First-principles data

With PBE0-D3(BJ)//ωB97X-D3(BJ), we obtain for the appearance of Br⁺ from gaseous MoOBr under electron impact (co-products: MoO + 2 e⁻) (remark: not checked against measurements) a 0 K thermochemical limit for the reaction of 15.81 eV. Calculations on the gas-phase dissociative electron attachment e⁻ + 1,3-C4H6 → C2H3⁻ + C2H3 (parent molecule: 1,3-butadiene) with B2GP-PLYP-D3(BJ)//ωB97X-D3(BJ) (remark: not checked against measurements) yield a 0 K thermochemical limit for the reaction of 4.33 eV. With ωB97M-V//ωB97X-D3(BJ), we obtain for the gas-phase dissociative electron attachment e⁻ + In(vinyl)2 → In(vinyl) + C2H3⁻ (remark: not checked against measurements) a 0 K thermochemical limit for the reaction of 0.71 eV. With ωB97M-V//ωB97X-D3(BJ), we obtain for the reaction HCNH(g) + e⁻ → HNC⁺(g) + H⁻(g) + e⁻ (parent molecule: iminomethyl radical) (remark: not checked against measurements) a 0 K thermochemical limit for the reaction of 12.75 eV. Calculations on the gas-phase dissociative ionization e⁻ + MoCpH → MoH + Cp⁺ + 2 e⁻ with B2GP-PLYP-D3(BJ)//ωB97X-D3(BJ) (remark: not checked against measurements; a ground state's spin is unsure) yield a 0 K thermochemical limit for the reaction of 11.53 eV. Calculations on the gas-phase ion-pair formation e⁻ + CrO2(NH2)2 → CrO2(NH2)⁻ + NH2⁺ + e⁻ with B2GP-PLYP-D3(BJ)//ωB97X-D3(BJ) (remark: not checked against measurements; the double hybrid and the other functionals disagree; a structure keeps a stray imaginary mode) yield a 0 K thermochemical limit for the reaction of 13.12 eV. Calculations on the gas-phase dissociative ionization e⁻ + CoOI2 → CoI2⁺ + O + 2 e⁻ with ωB97M-V//ωB97X-D3(BJ) (remark: not checked against measurements; a ground state's spin is unsure) yield a 0 K thermochemical limit for the reaction of 11.31 eV. With CCSD(T)//ωB97X-D3(BJ), we obtain for the fragmentation of gaseous Si(GeH₃)F₃ into SiF₃ and GeH₃⁻ upon electron capture (remark: not checked against measurements) a 0 K thermochemical limit for the reaction of 1.81 eV. Calculations on dissociative ionization of gaseous Bi(SH) by electron impact yielding Bi⁺ + SH + 2 e⁻ with PBE0-D3(BJ)//ωB97X-D3(BJ) (remark: not checked against measurements; an atom's spin-orbit lowering may be too small) yield a 0 K thermochemical limit for the reaction of 9.71 eV. With B2GP-PLYP-D3(BJ)//ωB97X-D3(BJ), we obtain for the gas-phase DI channel e⁻ + GaCl₃(PH₃) → 2e⁻ + GaCl₂(PH₃)⁺ + Cl (remark: not checked against measurements) a 0 K thermochemical limit for the reaction of 11.01 eV. Calculations on the gas-phase dissociative ionization e⁻ + Ga(OMe)3 → Ga(OMe)2 + OCH3⁺ (rearranged) + 2 e⁻ with ωB97M-V//ωB97X-D3(BJ) (remark: not checked against measurements) yield a 0 K thermochemical limit for the reaction of 10.82 eV. With r2SCAN-D4//ωB97X-D3(BJ), we obtain for the gas-phase dissociative ionization e⁻ + AlH3(PH3) → AlH2(PH3) + H⁺ + 2 e⁻ (remark: not checked against measurements) a 0 K thermochemical limit for the reaction of 16.97 eV. With B2GP-PLYP-D3(BJ)//ωB97X-D3(BJ), we obtain for the formation of the TaO(OH)⁺/OH⁻ ion pair in electron collisions with free TaO(OH)₂ molecules (remark: not checked against measurements) a 0 K thermochemical limit for the reaction of 11.31 eV. With PBE0-D3(BJ)//ωB97X-D3(BJ), we obtain for the gas-phase dissociative ionization e⁻ + Si(NMe2)3(OMe) → Si(NMe2)2(OMe) + NMe2⁺ + 2 e⁻ (remark: not checked against measurements; a ground state's spin is unsure; the ion is taken intact, though it has a lower isomer) a 0 K thermochemical limit for the reaction of 12.74 eV. Calculations on the gas-phase DI channel e⁻ + CHF₂CF₂CH₂F → 2e⁻ + CHF₂CFCH₂F⁺ + F (parent molecule: 1,1,2,2,3-pentafluoropropane) with PBE0-D3(BJ)//ωB97X-D3(BJ) yield a 0 K thermochemical limit for the reaction of 13.57 eV. With r2SCAN-D4//ωB97X-D3(BJ), we obtain for the gas-phase dissociative electron attachment e⁻ + GaBr3(PMe3) → GaBr2(PMe3)⁻ + Br (remark: not checked against measurements) a 0 K thermochemical limit for the reaction of 1.67 eV. With B2GP-PLYP-D3(BJ)//ωB97X-D3(BJ), we obtain for dissociative electron ionisation of isolated LaH₂(NH₂) (products: LaH₂, NH₂⁺, 2 e⁻) (remark: not checked against measurements) a 0 K thermochemical limit for the reaction of 15.23 eV. With ωB97M-V//ωB97X-D3(BJ), we obtain for the gas-phase dissociative ionization e⁻ + SiH2Cl2 → SiHCl2⁺ + H + 2 e⁻ (remark: not checked against measurements) a 0 K thermochemical limit for the reaction of 11.59 eV. With CCSD(T)//ωB97X-D3(BJ), we obtain for the gas-phase dissociative electron attachment e⁻ + ZnH(tBu) → Zn(tBu) + H⁻ (remark: not checked against measurements) a 0 K thermochemical limit for the reaction of 2.49 eV. With ωB97M-V//ωB97X-D3(BJ), we obtain for the gas-phase ion-pair formation e⁻ + HOCl → ClO⁺ + H⁻ + e⁻ (remark: not checked against measurements) a 0 K thermochemical limit for the reaction of 14.03 eV. With PBE0-D3(BJ)//ωB97X-D3(BJ), we obtain for the gas-phase ion-pair formation e⁻ + SiCl3(Me-amd) → SiCl3⁻ + Me-amd⁺ (rearranged) + e⁻ (Me-amd: N,N'-dimethylacetamidinato) (remark: not checked against measurements) a 0 K thermochemical limit for the reaction of 9.60 eV. Calculations on the loss of F⁻ from TiF₂(OH) on gas-phase electron attachment to leave neutral TiF(OH) with PBE0-D3(BJ)//ωB97X-D3(BJ) (remark: not checked against measurements) yield a 0 K thermochemical limit for the reaction of 3.01 eV. With PBE0-D3(BJ)//ωB97X-D3(BJ), we obtain for the gas-phase DI channel e⁻ + AsO₂I → 2e⁻ + AsO₂⁺ + I (remark: not checked against measurements) a 0 K thermochemical limit for the reaction of 12.31 eV. Calculations on the gas-phase dissociative electron attachment e⁻ + Ge(allyl)Cl3 → GeCl3⁻ + allyl with ωB97M-V//ωB97X-D3(BJ) (remark: not checked against measurements) yield a 0 K thermochemical limit for the reaction of -1.21 eV. Calculations on the gas-phase dissociative ionization e⁻ + CH2FCHF2 → CHF2CH2⁺ (rearranged) + F + 2 e⁻ (parent molecule: 1,1,2-trifluoroethane) with CCSD(T)//ωB97X-D3(BJ) yield a 0 K thermochemical limit for the reaction of 12.34 eV. Calculations on the reaction SF₂Cl(g) + e⁻ → SFCl⁺(g) + F⁻(g) + e⁻ with PBE0-D3(BJ)//ωB97X-D3(BJ) (remark: not checked against measurements) yield a 0 K thermochemical limit for the reaction of 8.57 eV. Calculations on the dissociative attachment process e + Nb(O)H₂ → H + Nb(O)H⁻ in the gas phase with r2SCAN-D4//ωB97X-D3(BJ) (remark: not checked against measurements; a ground state's spin is unsure) yield a 0 K thermochemical limit for the reaction of 1.77 eV. With CCSD(T)//ωB97X-D3(BJ), we obtain for the gas-phase dissociative ionization e⁻ + norbornadiene → C7H7⁺ (SMILES C1=CC2C=C[C]1C2) + H + 2 e⁻ (parent molecule: bicyclo[2.2.1]hepta-2,5-diene) a 0 K thermochemical limit for the reaction of 11.98 eV. Calculations on the gas-phase ion-pair formation e⁻ + In(OH2) → In⁻ + H2O⁺ + e⁻ with CCSD(T)//ωB97X-D3(BJ) (remark: not checked against measurements; an atom's spin-orbit lowering may be too small) yield a 0 K thermochemical limit for the reaction of 12.34 eV. With r2SCAN-D4//ωB97X-D3(BJ), we obtain for the gas-phase ion-pair formation e⁻ + SiHCl2I → SiHClI⁺ + Cl⁻ + e⁻ (remark: not checked against measurements) a 0 K thermochemical limit for the reaction of 8.58 eV. With ωB97M-V//ωB97X-D3(BJ), we obtain for the gas-phase dissociative ionization e⁻ + LaCl → La + Cl⁺ + 2 e⁻ (remark: not checked against measurements; includes a large, rough spin-orbit shift; a ground state's spin is unsure; spin-contaminated; an atom's spin-orbit lowering may be too small) a 0 K thermochemical limit for the reaction of 18.09 eV. With B2GP-PLYP-D3(BJ)//ωB97X-D3(BJ), we obtain for the gas-phase ion-pair dissociation e⁻ + PH₂(CF₃) → PH(CF₃)⁺ (rearranged) + H⁻ + e⁻ (remark: not checked against measurements) a 0 K thermochemical limit for the reaction of 11.24 eV.